GW (G0W0 from r2SCAN) run on orthorhombic Cu₃TaTe₂Se₂ (No. 35) finished: theoretical least direct gap = 2.33 eV, quasiparticle weight at valence top = 0.74, quasiparticle weight at conduction bottom = 0.76, theoretical band gap with spin-orbit coupling = 1.81 eV, theoretical least direct gap with spin-orbit coupling = 2.27 eV
DFT-r2SCAN run on orthorhombic Ca₃La₂Si₄ (No. 62) finished: theoretical least direct gap = 0.30 eV